Computed values

With HSE06, we obtain for a (110)-oriented slab of Zr2PdAl (about 11 Å thick, with gallium in place of the outermost aluminum) a calculated bandgap of 0.00 eV. With PBEsol, we obtain for TiNbMo4 (#65) a lowest optical-branch frequency at the BZ center (negative for an imaginary mode) of 192.0 1/cm.